With GGA-PBEsol, we obtain for V2Pd (Fmmm) an electrical resistivity at 300 K of 31.3 μΩ·cm.
With GGA-PBEsol, we obtain for C₆HfTa₅ (P-3m1, trigonal) an electrical resistivity at 300 K of 20.2 μΩ·cm.